According to DFT (r2SCAN), K₂InI₅ (C2) has an electron effective mass of 0.56 m₀.
At the PET-OMAD-S (machine-learned potential) level, CdScS2 (R-3m) shows a min. optical phonon freq. at Γ (imag. as negative) of 72.81 cm-1.
At the mBEEF level, Hf₃S₄Te₂ (C2/m) (remark: doubtful: it includes the strain energy of another functional's geometry) shows a heat of formation of -1.40 eV/atom.
At the DFT (r2SCAN) level, TaAgZn₂ (P4mm) shows an average volume per atom of 15.6 Å³/atom.